[HSE] N_O + F near the interface of amorphous SiO2 on amorphous InGaZnO4, depth in a-InGaZnO4 = 6.5 Å, relative to interface 1 (remark: one site in one model; one charge is only metastable; the glass itself may hold the carrier; includes a wider rearrangement of the stack; an unsure charge correction; this method missed its lab check): (+3/+2) charge transition level above the VBM of amorphous InGaZnO4 = 2.66 eV